First-principles data

amorphous SiO2 with 4.1 OH/nm², reaction O-H* + GaCl3 → O-GaCl2* + HCl, 1.45 nm² cell, gas at 10 Pa by transition-state theory on ωB97M-V//r2SCAN+rVV10 (remark: r2SCAN+rVV10 missed its lab check on sticking probabilities; one patch of a glass that a learned potential made; the reference surface relaxed to a lower form; the slab has a lower form) -> log10 of the reverse rate constant in s⁻¹ (250 °C) 11.4, log10 of the reaction probability per collision (250 °C) -1.2
β-Si3N4 (P63/m), Nb on Si's site, net spin 1 μB at charge 0 and 2 μB at charge -1 by HSE06 hybrid DFT (remark: such energies were too low in their lab check) -> vertical emission energy if radiative (electron capture at charge 0) 1.04 eV, vertical photoionization energy (electron release from charge -1) 2.68 eV, vertical emission energy if radiative (hole capture at charge -1) 3.08 eV, vertical photoionization energy (hole release from charge 0) 4.73 eV
reaction O2* → 2 O* on Al-terminated RuAl(100) precovered with 16.7 O per nm², 1.07 nm² cell by optB88-vdW//rev-vdW-DF2 (remark: the same calculation in rev-vdW-DF2 missed its lab check on clean surfaces' barriers; the layer has a lower arrangement that the search missed; the barrier may be too high, as the path starts above the reactants' lowest state; the surface itself rearranges; counts from the reactant's rearranged layer; the top may be too high, as its layer is in a higher form than the reactant's; no saddle was found on the path; the clean surface's value is doubtful) -> energy of the proposed path's top less that on the clean surface, both relative to the gas 0.93 eV
H-Si(111) surface with each top Si atom singly terminated, etch step (*Si)SiI3 + HCl(g) → *SiH + SiI3Cl(g) (HCl breaking the last Si-Si back bond), 1.15 nm² cell by RPBE//r2SCAN+rVV10 (remark: r2SCAN+rVV10 missed its lab check on barriers; a lower path may exist) -> activation barrier (from the adsorbed state) 2.32 eV, transition-state energy (relative to the separated reactants) 2.37 eV, reverse barrier (from the adsorbed products) 3.35 eV, overall barrier (largest rise from any state to a later one, desorption included) 2.37 eV
gas-phase dissociative electron attachment e⁻ + CMe4 → CH2tBu⁻ + H, parent molecule: neopentane by ωB97M-V//ωB97X-D3(BJ) (remark: not checked against measurements) -> thermochemical threshold energy at 0 K 4.23 eV
adsorbed Co monomer on Ru(0001) with a complete H adlayer occupying the threefold fcc sites by r2SCAN+rVV10 (remark: this method missed its lab check on barriers) -> hopping diffusion barrier in the easiest direction 0.407 eV
amorphous indium gallium zinc oxide with an atomic ratio of In:Ga:Zn = 1:1:4, O atom (bonded to 1 In and 3 Zn at 1.94 to 2.21 Å), defect-free, quenched sample 3 by r2SCAN with semicore states (remark: such values missed their lab check; a learned potential made the glass; the sign means little, as η is near 1) -> quadrupole coupling C_Q of ¹⁷O -2.62 MHz
I4/mmm Pt2Si(112) with 14.6 O atoms per nm², deposited at random and annealed, mean of 2 samples, 137 Å² surface cell by r2SCAN meta-GGA -> mean Pt-O bond length between added atoms and the substrate 2.09 Å, mean Si-O bond length between added atoms and the substrate 1.65 Å